[TASK] P on Si's site near the interface of pseudomorphic Si0.5Ge0.5 on Si(001), 3.4 angstroms inside the silicon from interface 1 (remark: one site in one model; shallow levels aren't counted): stable charge across the gap of Si0.5Ge0.5 = 1 e